Simulation summary

rev-vdW-DF2 run on PmHBr2 (space group P63/mmc) (remark: 4f moments left out) finished: net sheet magnetisation of a free-standing layer = 0 μB per nm²